Relaxed structures from a DFT study of a Si dangling bond (backed by three N) near the interface of Si3N4 on the polar faces of Al0.25Ga0.75N

They can include metastable forms and reference structures, such as a clean host or a free molecule. Learned potentials proposed many of the starting structures, and made any amorphous part.

A reaction's end (Al20Ga55H23N147Si50, net moment 1 μB), relaxed in r2SCAN:
295
Lattice="11.4786 0 0 -0.4415 11.4701 0 -0.3003 -0.2072 23.7841" pbc="T T T"
H 7.263 10.34 0.015
N 10.201 1.198 0.478
N 0.046 6.629 0.532
N 9.182 4.404 0.685
N 6.996 1.981 0.771
N 3.842 2.717 0.827
N 0.756 3.518 0.841
N 6.093 5.027 0.762
N 2.128 8.902 0.831
N 10.565 9.683 0.812
N 4.309 11.081 0.776
N 1.639 0.419 0.934
N 3.106 5.808 0.927
N 8.308 7.372 0.91
N 5.247 8.044 0.898
N 7.471 10.426 0.999
Ga 8.743 2.497 1.251
Ga 10.144 7.86 1.328
Al 9.252 10.969 1.314
Ga 6.54 0.283 1.428
Ga 3.361 0.897 1.435
Al 0.409 1.678 1.36
Ga 5.695 3.188 1.4
Ga 10.96 4.872 1.402
Ga 7.84 5.575 1.442
Al 4.765 6.274 1.444
Ga 1.797 7.052 1.369
Al 0.843 10.192 1.408
Ga 2.587 4.102 1.452
Ga 6.989 8.635 1.535
Ga 3.904 9.332 1.491
N 8.791 2.522 3.249
N 9.229 10.945 3.226
N 0.359 1.761 3.268
N 5.666 3.33 3.35
N 10.968 4.854 3.308
N 10.105 7.85 3.283
N 0.862 10.084 3.315
N 6.529 0.216 3.367
N 3.491 0.964 3.376
N 2.578 4.066 3.395
N 7.827 5.556 3.361
N 4.825 6.338 3.362
N 1.737 7.12 3.36
N 6.949 8.622 3.44
N 3.898 9.329 3.412
Ga 1.685 0.453 3.921
Ga 10.098 1.249 3.943
Ga 6.999 2.023 3.935
Al 3.043 5.839 3.923
Ga 10.549 9.657 3.928
Ga 3.905 2.764 3.985
Ga 0.807 3.526 3.965
Ga 9.204 4.295 3.951
Al 6.089 5.067 3.971
Ga -0.031 6.618 3.99
Ga 8.334 7.353 3.972
Al 5.218 8.089 4.008
Al 2.138 8.865 3.991
Ga 7.457 10.443 3.968
Ga 4.345 11.153 4.03
N 2.996 5.86 5.841
N 1.692 0.474 5.886
N 10.094 1.242 5.89
N 6.987 1.974 5.897
N 3.896 2.767 5.92
N 0.773 3.559 5.914
N 9.253 4.314 5.895
N 6.107 5.061 5.852
N -0.032 6.573 5.937
N 8.336 7.377 5.904
N 5.192 8.149 5.883
N 2.164 8.866 5.888
N 10.535 9.665 5.876
N 7.422 10.471 5.915
N 4.369 11.145 5.976
Al 6.547 0.23 6.53
Ga 8.759 2.515 6.517
Ga 5.67 3.277 6.534
Ga 2.569 4.067 6.519
Al 10.981 4.817 6.523
Ga 7.876 5.575 6.494
Ga 4.772 6.341 6.511
Al 1.72 7.112 6.491
Ga 10.112 7.889 6.533
Ga 6.976 8.659 6.505
Al 3.892 9.383 6.52
Ga 0.831 10.158 6.547
Ga 9.21 10.931 6.544
Ga 3.453 0.981 6.559
Ga 0.382 1.753 6.556
N 6.535 0.24 8.427
N 10.986 4.81 8.418
N 7.833 5.58 8.423
N 1.721 7.119 8.378
N 6.945 8.648 8.445
N 3.919 9.355 8.406
N 3.417 1.024 8.511
N 0.41 1.72 8.519
N 8.751 2.524 8.455
N 5.631 3.312 8.484
N 2.607 4.028 8.472
N 4.82 6.351 8.46
N 10.103 7.93 8.473
N 0.844 10.207 8.514
N 9.21 10.935 8.492
Ga 9.193 4.331 9.036
Al 6.104 5.072 9.031
Ga -0.041 6.623 9.029
Ga 8.312 7.383 9.022
Al 5.219 8.123 9.03
Ga 10.081 1.258 9.113
Ga 6.973 2.02 9.106
Al 3.897 2.779 9.097
Ga 0.84 3.535 9.129
Ga 3.019 5.835 9.082
Ga 2.155 8.88 9.115
Ga 7.422 10.435 9.087
Ga 4.308 11.163 9.063
Al 1.713 0.473 9.157
Ga 10.557 9.713 9.19
N 6.124 5.081 10.9
N 8.342 7.412 10.935
N 5.209 8.142 10.917
N 3.899 2.791 10.981
N 9.183 4.334 10.964
N 2.962 5.864 11.022
N -0.019 6.663 10.953
N 7.424 10.444 11.041
N 4.256 11.091 10.993
N 1.666 0.47 11.066
N 10.057 1.32 11.056
N 7.025 2.009 11.072
N 0.81 3.513 11.124
N 2.183 8.832 11.085
N 10.554 9.773 11.207
Ga 10.964 4.883 11.521
Ga 4.777 6.327 11.542
Ga 6.448 0.197 11.619
Al 0.346 1.722 11.643
Al 8.768 2.597 11.593
Ga 5.664 3.308 11.628
Ga 7.843 5.648 11.58
Ga 10.099 7.923 11.607
Ga 6.983 8.636 11.57
Al 3.931 9.323 11.614
Ga 3.455 1.003 11.706
Al 1.676 7.089 11.673
Ga 2.607 4.071 11.765
Ga 9.124 11.045 11.753
Ga 0.939 10.144 11.858
H 0.23 1.505 13.221
H 3.649 1.088 13.279
N 8.943 2.946 13.412
N 4.908 6.254 13.447
N 5.638 11.326 13.438
N 5.637 3.497 13.538
N 10.794 5.212 13.455
N 8.073 5.783 13.508
N 1.403 7.16 13.549
N 9.998 7.831 13.507
N 6.994 8.32 13.472
N 2.938 4.302 13.636
N 4.052 8.785 13.585
N 9.023 -0.022 13.793
H 6.596 3.693 13.819
N 1.543 9.829 13.822
H -0.015 4.539 13.866
Si 9.152 4.571 13.93
H 4.233 9.738 13.945
Si 8.4 7.425 14.006
Si 5.472 7.706 14.04
Si 4.559 4.733 14.126
Si -0.202 6.849 14.11
H 0.424 2.63 14.271
Si 2.388 8.361 14.313
H 9.324 10.955 14.337
Si 5.498 1.198 14.473
Si 6.954 11.137 14.485
Si 8.801 1.693 14.562
N 0.541 3.37 14.98
N 7.235 1.324 15.127
Si 2.174 3.866 15.08
Si 0.861 10.582 15.119
N 1.476 0.778 15.4
N 9.218 4.358 15.621
N 10.638 10.611 15.566
N 3.317 2.666 15.677
N 8.469 7.83 15.736
N 10.061 1.824 15.786
N 5.707 7.62 15.779
N 6.578 10.153 15.819
N 4.586 0.303 15.865
N 4.672 4.798 15.892
N -0.373 6.785 15.873
Si 10.622 3.433 16.015
N 2.812 8.039 16.012
Si -0.14 0.782 16.15
H 9.292 5.225 16.138
Si 2.99 1.109 16.161
N 1.948 5.225 16.229
Si 7.05 8.595 16.302
Si 4.509 3.272 16.742
H 6.414 6.194 16.745
H 7.411 4.882 16.767
Si 9.83 7.587 16.756
Si 4.362 7.894 16.762
N 1.283 10.002 16.766
Si 5.238 10.794 16.823
H 6.399 1.995 16.866
Si 3.438 5.342 17.03
Si 0.518 5.733 16.997
Si -0.362 10.182 17.177
N 6.891 5.524 17.384
N 5.702 2.348 17.534
N -0.388 4.182 17.465
Si 2.511 9.143 17.463
N 4.263 9.49 17.471
N 2.565 1.318 17.806
H 6.153 4.961 17.814
N 10.312 8.895 17.822
N -0.155 0.291 17.884
N 4.09 6.633 17.942
N 6.853 0.087 18.044
N 3.511 3.951 18.014
N 9.451 6.416 17.95
N 7.1 8.725 18.021
H 1.997 0.594 18.219
N 0.647 6.732 18.436
H 8.796 2.124 18.482
Si 8.051 5.944 18.71
Si 7.377 10.336 18.746
Si 2.678 2.704 18.779
Si 10.137 3.844 18.929
Si 5.91 1.256 18.988
N 9.669 2.178 19.002
Si 10.626 6.499 19.239
N 2.11 8.83 19.208
Si 10.368 0.652 19.301
N 8.433 4.4 19.277
N 8.978 10.641 19.39
Si 10.115 9.273 19.52
Si 6.494 8.11 19.576
Si 4.282 6.252 19.678
N 4.976 -0.086 19.808
N 1.316 3.007 19.832
Si 1.631 7.248 19.802
N 10.985 4.963 19.935
N 3.833 2.28 19.96
N 5.45 4.875 19.984
N 2.587 5.833 20.138
N 7.491 6.828 20.067
N 4.896 7.89 20.137
N 6.417 2.451 20.21
N 9.907 7.739 20.18
N 6.636 9.729 20.179
Si 7.155 3.991 20.331
N 2.145 0.299 20.379
Si 1.165 4.632 20.487
N -0.025 9.863 20.481
Si 1.723 10.044 20.452
Si 3.779 0.727 20.648
Si 4.911 3.352 20.592
Si 4.779 9.723 20.662
Si 1.134 1.577 20.92
N 10.995 0.913 21.016
H -0.383 10.678 20.997
Si 8.704 7.339 21.327
N 0.719 7.342 21.409
H 0.189 8.215 21.374
N 3.143 9.858 21.543
Si 7.26 10.069 21.777
N 8.377 0.253 22.029
N 7.358 4.291 22.052
N 4.519 3.637 22.247
N 0.794 4.814 22.195
N 9.555 6.001 22.209
N 8.191 8.704 22.164
N 4.084 0.934 22.325
N 5.534 10.133 22.264
H 7.579 0.787 22.397
Si 9.815 1.238 22.39
N 1.678 2.285 22.399
N 10.117 3.022 22.379
H 5.494 6.121 22.367
Si -0.15 6.224 22.504
Si 8.971 4.383 22.701
Si 5.769 4.735 22.8
Si 4.056 10.821 22.816
Si 3.434 2.405 22.894
Si 0.381 3.336 22.905
H 1.906 8.677 23.594
H 10.222 9.455 23.571
H 7.947 7.329 23.684
H 4.974 7.899 23.662

A reaction's end (Al20Ga55H23N147Si50, net moment 1 μB), relaxed in r2SCAN under constraints:
295
Lattice="11.4786 0 0 -0.4415 11.4701 0 -0.3003 -0.2072 23.7841" pbc="T T T"
H 7.232 10.342 0.022
N 10.203 1.193 0.479
N 0.047 6.621 0.527
N 9.182 4.398 0.694
N 6.994 1.975 0.767
N 3.84 2.708 0.836
N 0.755 3.512 0.844
N 6.074 5.015 0.756
N 2.126 8.897 0.832
N 10.562 9.677 0.809
N 4.306 11.08 0.786
N 1.637 0.413 0.938
N 3.102 5.803 0.926
N 8.302 7.364 0.903
N 5.243 8.039 0.902
N 7.467 10.422 1.001
Ga 8.742 2.492 1.253
Ga 10.139 7.852 1.32
Al 9.25 10.963 1.31
Ga 6.539 0.281 1.437
Ga 3.356 0.887 1.449
Al 0.407 1.673 1.364
Ga 5.695 3.18 1.405
Ga 10.96 4.869 1.404
Ga 7.83 5.569 1.434
Al 4.758 6.269 1.446
Ga 1.793 7.048 1.367
Al 0.839 10.185 1.409
Ga 2.583 4.099 1.455
Ga 6.987 8.629 1.535
Ga 3.9 9.325 1.496
N 8.787 2.52 3.249
N 9.225 10.943 3.223
N 0.356 1.759 3.27
N 10.965 4.852 3.309
N 10.102 7.848 3.277
N 0.858 10.082 3.315
N 6.526 0.217 3.372
N 3.487 0.962 3.383
N 5.663 3.327 3.351
N 2.575 4.064 3.396
N 7.82 5.554 3.354
N 4.821 6.337 3.362
N 1.734 7.119 3.358
N 6.946 8.621 3.439
N 3.894 9.328 3.414
Ga 1.68 0.45 3.924
Ga 10.094 1.247 3.942
Ga 6.997 2.023 3.94
Ga 9.199 4.295 3.947
Al 3.038 5.839 3.923
Ga 10.544 9.655 3.925
Ga 3.901 2.763 3.987
Ga 0.804 3.525 3.965
Al 6.085 5.067 3.97
Ga -0.035 6.619 3.987
Ga 8.33 7.351 3.967
Al 5.215 8.089 4.008
Al 2.134 8.864 3.99
Ga 7.454 10.441 3.968
Ga 4.342 11.152 4.034
N 6.103 5.064 5.849
N 2.992 5.864 5.839
N 1.688 0.476 5.887
N 10.089 1.245 5.888
N 6.984 1.977 5.898
N 3.892 2.77 5.921
N 0.769 3.562 5.912
N 9.248 4.317 5.891
N -0.036 6.577 5.932
N 8.333 7.38 5.898
N 5.188 8.153 5.882
N 2.16 8.87 5.886
N 10.53 9.668 5.872
N 7.418 10.475 5.913
N 4.366 11.149 5.977
Al 6.543 0.234 6.531
Ga 8.755 2.519 6.517
Ga 5.666 3.28 6.534
Ga 2.564 4.07 6.517
Al 10.976 4.821 6.519
Ga 7.873 5.579 6.489
Ga 4.768 6.346 6.507
Al 1.714 7.116 6.486
Ga 10.107 7.892 6.53
Ga 6.975 8.663 6.501
Al 3.888 9.388 6.519
Ga 0.826 10.161 6.546
Ga 9.206 10.934 6.543
Ga 3.449 0.983 6.56
Ga 0.378 1.756 6.554
N 6.531 0.249 8.427
N 10.981 4.818 8.412
N 7.829 5.588 8.416
N 1.715 7.128 8.37
N 6.944 8.658 8.44
N 3.913 9.367 8.403
N 3.414 1.031 8.511
N 0.406 1.726 8.515
N 8.746 2.531 8.454
N 5.627 3.32 8.482
N 2.602 4.034 8.468
N 4.817 6.36 8.454
N 10.099 7.937 8.468
N 0.838 10.214 8.511
N 9.206 10.941 8.489
Ga 9.188 4.34 9.031
Al 6.102 5.081 9.024
Ga -0.046 6.63 9.026
Ga 8.309 7.39 9.019
Al 5.217 8.136 9.02
Ga 10.078 1.264 9.109
Ga 6.967 2.028 9.109
Al 3.893 2.787 9.095
Ga 0.832 3.542 9.121
Ga 3.013 5.845 9.07
Ga 2.15 8.887 9.11
Ga 7.418 10.444 9.087
Ga 4.305 11.173 9.068
Al 1.708 0.48 9.154
Ga 10.552 9.719 9.189
N 6.122 5.096 10.89
N -0.023 6.673 10.948
N 8.339 7.422 10.93
N 5.209 8.167 10.901
N 10.054 1.328 11.049
N 3.894 2.803 10.979
N 9.177 4.347 10.956
N 2.956 5.879 11.004
N 7.42 10.46 11.04
N 4.256 11.107 10.999
N 1.663 0.479 11.062
N 7.018 2.023 11.077
N 0.801 3.521 11.113
N 2.177 8.842 11.078
N 10.55 9.781 11.205
Ga 10.958 4.894 11.517
Ga 4.774 6.354 11.508
Ga 6.446 0.209 11.631
Al 0.341 1.73 11.637
Al 8.768 2.608 11.584
Ga 5.657 3.328 11.627
Ga 7.839 5.659 11.58
Ga 10.095 7.931 11.609
Ga 6.984 8.65 11.563
Al 3.923 9.336 11.604
Ga 3.449 1.016 11.707
Ga 2.594 4.086 11.743
Al 1.671 7.099 11.668
Ga 9.122 11.055 11.752
Ga 0.935 10.154 11.853
H 0.234 1.51 13.216
H 3.613 1.093 13.276
N 8.965 2.955 13.395
N 10.792 5.223 13.447
N 4.894 6.316 13.402
N 6.093 -0.115 13.462
N 5.619 3.565 13.535
N 8.067 5.792 13.51
N 1.397 7.173 13.546
N 9.994 7.838 13.508
N 7 8.351 13.465
N 2.907 4.353 13.608
N 4.043 8.822 13.568
N 9.035 -0.011 13.791
H 6.57 3.808 13.808
N 1.545 9.84 13.816
H -0.021 4.546 13.857
Si 9.153 4.581 13.932
H 4.214 9.777 13.927
Si 8.394 7.438 14.01
Si 5.467 7.754 14.025
Si 4.521 4.812 14.077
Si -0.208 6.856 14.113
H 0.43 2.636 14.264
Si 2.387 8.37 14.305
H 9.34 10.967 14.331
Si 5.558 1.247 14.489
Si 6.976 11.148 14.504
Si 8.833 1.71 14.552
N 0.545 3.378 14.971
N 7.272 1.349 15.138
Si 2.164 3.905 15.06
Si 0.865 10.584 15.116
N 1.494 0.779 15.396
N 3.33 2.696 15.628
N 9.228 4.332 15.605
N 10.644 10.617 15.556
N 5.686 7.683 15.744
N 8.461 7.835 15.739
N 10.084 1.82 15.781
N 4.602 4.905 15.824
N 4.653 0.429 15.934
N -0.385 6.781 15.873
N 6.613 10.192 15.862
Si 10.628 3.435 16.014
N 2.81 8.035 16.008
Si -0.124 0.78 16.15
Si 3.005 1.146 16.139
H 9.156 5.139 16.208
N 1.922 5.221 16.247
Si 7.041 8.593 16.313
H 7.077 5.614 16.52
Si 4.537 3.374 16.606
H 6.586 2.173 16.75
Si 4.368 7.914 16.746
Si 9.808 7.558 16.764
N 1.274 9.989 16.758
Si 5.256 10.829 16.849
Si 3.414 5.381 17.023
Si 0.489 5.729 17.003
Si -0.373 10.164 17.164
N 5.941 2.665 17.396
N 4.25 9.523 17.445
N 11.089 4.164 17.474
N 6.836 5.452 17.49
Si 2.509 9.146 17.457
H 6.429 3.575 17.649
H 5.883 5.77 17.59
N 2.562 1.33 17.776
N 10.295 8.885 17.816
N -0.137 0.277 17.881
N 4.08 6.655 17.95
N 3.592 3.953 17.972
N 9.441 6.381 17.956
N 7.08 8.762 18.028
N 6.805 0.149 18.094
H 1.919 0.648 18.149
H 8.83 2.111 18.448
N 0.635 6.73 18.437
Si 2.784 2.691 18.743
Si 7.999 5.872 18.662
Si 7.356 10.359 18.768
Si 10.144 3.834 18.948
N 9.687 2.163 18.995
Si 5.861 1.22 19.155
Si 10.615 6.465 19.243
N 2.119 8.824 19.208
Si 10.38 0.641 19.294
N 8.498 4.401 19.369
N 8.976 10.643 19.385
Si 10.109 9.257 19.513
Si 6.526 8.092 19.572
Si 4.297 6.245 19.686
N 4.078 2.135 19.777
Si 1.626 7.242 19.791
N 1.512 3.008 19.884
N -0.43 4.928 19.934
N 4.562 11.282 19.889
N 5.46 4.864 20.024
N 2.603 5.835 20.131
N 7.509 6.803 20.059
N 4.919 7.873 20.148
N 6.491 2.456 20.24
N 9.921 7.722 20.182
N 6.655 9.708 20.204
N 2.162 0.289 20.365
Si 7.195 4.013 20.37
Si 1.23 4.631 20.496
N -0.026 9.86 20.472
Si 1.722 10.023 20.456
Si 4.957 3.327 20.593
Si 3.793 0.656 20.662
Si 4.792 9.649 20.71
Si 1.162 1.568 20.921
N 11.016 0.925 21.002
H -0.382 10.673 20.989
Si 8.706 7.31 21.312
N 0.731 7.33 21.41
H 0.187 8.193 21.373
N 3.131 9.83 21.573
Si 7.277 10.036 21.797
N 8.392 0.228 22.041
N 7.345 4.302 22.088
N 4.485 3.601 22.222
N 0.824 4.798 22.201
N 9.569 5.977 22.201
N 8.207 8.671 22.176
N 4.082 0.921 22.325
N 5.538 10.087 22.302
H 7.603 0.754 22.44
Si 9.824 1.232 22.391
N 1.672 2.251 22.422
N 10.117 3.015 22.384
H 5.433 6.108 22.372
Si -0.138 6.205 22.497
Si 8.972 4.378 22.714
Si 5.739 4.728 22.794
Si 4.056 10.798 22.831
Si 3.418 2.379 22.912
Si 0.382 3.327 22.908
H 1.907 8.675 23.595
H 10.217 9.447 23.569
H 7.945 7.335 23.677
H 4.971 7.897 23.666

A reaction's end (Al20Ga55H23N147Si50, net moment 1 μB), relaxed in HSE06:
295
Lattice="11.4786 0 0 -0.4415 11.4701 0 -0.3003 -0.2072 23.7841" pbc="T T T"
H 7.285 10.336 0.017
N 10.204 1.197 0.477
N 0.046 6.628 0.525
N 9.184 4.404 0.683
N 6.999 1.979 0.79
N 3.842 2.714 0.825
N 0.76 3.518 0.837
N 6.094 5.024 0.762
N 2.128 8.902 0.841
N 10.568 9.682 0.823
N 4.312 11.075 0.77
N 1.641 0.417 0.948
N 3.107 5.808 0.947
N 8.312 7.372 0.913
N 5.249 8.042 0.908
N 7.476 10.422 1.002
Ga 8.747 2.496 1.253
Ga 10.146 7.859 1.333
Al 9.256 10.969 1.323
Ga 6.544 0.278 1.429
Ga 3.367 0.894 1.436
Al 0.412 1.676 1.363
Ga 5.696 3.188 1.401
Ga 10.963 4.87 1.397
Ga 7.84 5.575 1.441
Ga 1.796 7.052 1.372
Al 0.844 10.192 1.423
Ga 2.59 4.097 1.455
Al 4.767 6.271 1.452
Ga 6.993 8.632 1.541
Ga 3.905 9.329 1.495
N 9.231 10.943 3.233
N 0.361 1.761 3.271
N 8.796 2.522 3.251
N 10.969 4.854 3.305
N 10.107 7.847 3.288
N 0.864 10.083 3.326
N 6.531 0.213 3.369
N 3.497 0.963 3.377
N 5.667 3.328 3.352
N 2.58 4.062 3.397
N 7.83 5.554 3.36
N 4.829 6.337 3.368
N 1.736 7.119 3.362
N 6.952 8.621 3.445
N 3.901 9.329 3.415
Ga 1.69 0.453 3.92
Ga 10.101 1.248 3.944
Ga 7.002 2.021 3.933
Al 3.044 5.838 3.92
Ga 10.55 9.654 3.933
Ga 3.907 2.763 3.987
Ga 0.808 3.528 3.965
Ga 9.207 4.294 3.951
Al 6.092 5.065 3.973
Ga -0.029 6.615 3.993
Ga 8.334 7.35 3.976
Al 5.22 8.088 4.012
Al 2.142 8.861 3.995
Ga 7.456 10.441 3.972
Ga 4.348 11.151 4.034
N 2.998 5.858 5.84
N 1.694 0.473 5.886
N 10.096 1.24 5.891
N 6.99 1.973 5.896
N 3.897 2.765 5.922
N 0.775 3.558 5.914
N 9.254 4.312 5.896
N 6.109 5.059 5.854
N -0.031 6.572 5.939
N 8.337 7.376 5.907
N 5.195 8.147 5.886
N 2.166 8.864 5.892
N 10.536 9.663 5.879
N 7.424 10.469 5.918
N 4.371 11.144 5.978
Al 6.549 0.229 6.531
Ga 8.761 2.513 6.517
Ga 5.671 3.274 6.533
Ga 2.57 4.066 6.517
Al 10.983 4.815 6.525
Ga 7.878 5.574 6.494
Ga 4.773 6.34 6.508
Al 1.722 7.108 6.491
Ga 10.113 7.887 6.537
Ga 6.978 8.659 6.507
Al 3.896 9.381 6.521
Ga 0.833 10.158 6.546
Ga 9.212 10.93 6.546
Ga 3.454 0.979 6.56
Ga 0.384 1.751 6.554
N 6.537 0.239 8.428
N 10.988 4.808 8.419
N 7.835 5.577 8.423
N 1.722 7.116 8.377
N 6.947 8.647 8.447
N 3.92 9.354 8.407
N 3.42 1.022 8.511
N 0.411 1.719 8.517
N 8.753 2.521 8.455
N 5.633 3.31 8.482
N 2.609 4.028 8.47
N 4.821 6.349 8.458
N 10.104 7.928 8.475
N 0.844 10.205 8.512
N 9.211 10.933 8.493
Ga 9.194 4.327 9.035
Al 6.105 5.07 9.031
Ga -0.039 6.621 9.028
Ga 8.312 7.38 9.024
Al 5.221 8.12 9.028
Ga 10.084 1.256 9.11
Ga 6.974 2.019 9.106
Al 3.898 2.779 9.096
Ga 0.843 3.532 9.126
Ga 3.021 5.834 9.081
Ga 2.156 8.877 9.11
Ga 7.422 10.434 9.088
Ga 4.311 11.161 9.062
Al 1.713 0.471 9.153
Ga 10.558 9.712 9.191
N 6.125 5.079 10.898
N 8.343 7.408 10.936
N 5.211 8.139 10.915
N 3.899 2.791 10.979
N 9.186 4.332 10.963
N 2.962 5.863 11.021
N -0.02 6.66 10.953
N 7.425 10.443 11.043
N 4.261 11.087 10.992
N 1.667 0.465 11.06
N 10.059 1.317 11.051
N 7.025 2.007 11.07
N 0.814 3.513 11.118
N 2.18 8.83 11.079
N 10.553 9.77 11.208
Ga 10.966 4.879 11.52
Ga 4.777 6.325 11.54
Ga 6.45 0.196 11.625
Al 0.349 1.721 11.634
Al 8.771 2.594 11.588
Ga 5.665 3.308 11.626
Ga 7.845 5.643 11.578
Ga 10.099 7.92 11.609
Ga 6.985 8.634 11.567
Al 3.927 9.318 11.604
Ga 3.456 0.999 11.695
Al 1.675 7.088 11.671
Ga 2.609 4.07 11.765
Ga 9.125 11.047 11.752
Ga 0.938 10.142 11.853
H 0.244 1.501 13.213
H 3.617 1.078 13.272
N 8.953 2.942 13.404
N 4.908 6.254 13.443
N 5.643 11.339 13.449
N 5.638 3.502 13.536
N 10.8 5.206 13.453
N 8.075 5.774 13.507
N 1.397 7.163 13.549
N 9.992 7.821 13.51
N 6.994 8.316 13.468
N 2.94 4.305 13.639
N 4.045 8.783 13.574
N 9.027 -0.014 13.797
H 6.593 3.705 13.815
N 1.541 9.827 13.821
H -0.015 4.535 13.869
Si 9.16 4.565 13.928
H 4.229 9.735 13.931
Si 8.395 7.414 14.001
Si 5.466 7.711 14.029
Si 4.559 4.735 14.126
Si -0.207 6.841 14.109
H 0.441 2.629 14.283
Si 2.385 8.362 14.308
H 9.327 10.966 14.341
Si 5.515 1.209 14.492
Si 6.961 11.147 14.492
Si 8.813 1.7 14.565
N 0.554 3.371 14.986
N 7.248 1.328 15.137
Si 2.184 3.871 15.087
Si 0.869 10.581 15.119
N 1.487 0.775 15.407
N 9.228 4.334 15.608
N 10.648 10.613 15.562
N 3.326 2.67 15.683
N 8.454 7.802 15.739
N 10.08 1.822 15.781
N 5.693 7.649 15.754
N 6.597 10.164 15.829
N 4.599 0.315 15.878
N 4.669 4.799 15.894
N -0.379 6.774 15.871
Si 10.63 3.433 16.01
N 2.811 8.037 16.014
Si -0.127 0.779 16.15
Si 3 1.114 16.165
N 1.946 5.224 16.242
H 9.223 5.169 16.176
Si 7.039 8.592 16.293
H 7.106 5.951 16.494
Si 4.516 3.276 16.747
Si 4.367 7.902 16.747
Si 9.824 7.571 16.754
N 1.283 9.998 16.762
Si 5.248 10.798 16.826
H 6.4 1.981 16.858
Si 3.438 5.338 17.032
Si 0.506 5.727 16.998
Si -0.363 10.175 17.17
H 6.817 4.567 17.335
N 6.856 5.587 17.414
N 5.724 2.361 17.532
N 11.084 4.185 17.464
Si 2.514 9.142 17.454
N 4.261 9.492 17.461
H 5.88 5.887 17.554
N 2.566 1.323 17.807
N 10.306 8.887 17.81
N -0.151 0.282 17.88
N 4.132 6.622 17.934
N 6.846 0.09 18.048
N 3.522 3.952 18.022
N 9.444 6.405 17.954
N 7.091 8.724 18.018
H 1.994 0.602 18.215
N 0.639 6.73 18.433
H 8.807 2.123 18.481
Si 8.05 5.936 18.729
Si 7.374 10.335 18.738
Si 2.686 2.704 18.783
Si 10.139 3.845 18.927
Si 5.905 1.266 18.99
N 9.681 2.178 18.995
Si 10.623 6.498 19.241
N 2.115 8.823 19.198
Si 10.375 0.649 19.297
N 8.435 4.395 19.291
N 8.978 10.64 19.378
Si 10.113 9.272 19.505
Si 6.496 8.112 19.577
Si 4.285 6.253 19.687
N 4.982 -0.083 19.807
N 1.325 3.012 19.833
Si 1.624 7.247 19.793
N 10.987 4.962 19.935
N 3.84 2.272 19.959
N 5.45 4.884 20.011
N 2.587 5.839 20.127
N 7.491 6.829 20.076
N 4.897 7.894 20.133
N 6.413 2.462 20.209
N 9.902 7.742 20.175
N 6.639 9.73 20.175
Si 7.143 4.005 20.336
N 2.145 0.299 20.372
Si 1.728 10.044 20.435
Si 1.166 4.636 20.484
N -0.019 9.863 20.456
Si 4.91 3.351 20.597
Si 3.78 0.718 20.651
Si 4.784 9.731 20.655
Si 1.139 1.58 20.915
N 11 0.911 21.014
H -0.376 10.675 20.974
Si 8.703 7.341 21.326
H 0.174 8.204 21.347
N 0.708 7.336 21.391
N 3.149 9.872 21.526
Si 7.265 10.069 21.772
N 8.387 0.247 22.033
N 7.356 4.293 22.055
N 0.795 4.813 22.191
N 9.554 6 22.204
N 8.188 8.703 22.163
N 4.08 0.931 22.326
N 4.517 3.631 22.251
N 5.537 10.136 22.255
H 7.587 0.785 22.383
Si 9.822 1.235 22.392
N 1.679 2.284 22.397
N 10.12 3.018 22.383
H 5.481 6.119 22.375
Si -0.155 6.219 22.496
Si 8.971 4.381 22.701
Si 5.766 4.733 22.799
Si 4.061 10.821 22.809
Si 3.433 2.401 22.893
Si 0.38 3.334 22.902
H 1.899 8.686 23.606
H 10.228 9.46 23.586
H 7.955 7.333 23.689
H 4.977 7.889 23.674
